Calculated properties

Crystal  Space group  Method  Mean atomic volume [Å³/atom]
Zr4NS  I41md  MACE-MPA-0 (machine-learned potential)  18.6